Computed values

formula; space group; functional; remark; highest Γ-point phonon frequency [cm-1]
Cd2YPO6; R-3; DFT-PBEsol; without LO-TO splitting; 785
Sr2LaTaO6; C2/m; DFT-PBEsol; without LO-TO splitting; 768